Simulation summary

Ca2Ga2O5 (Ima2), (010) surface; RPBE; RPBE molecular adsorption energy of NH₃ -0.91 eV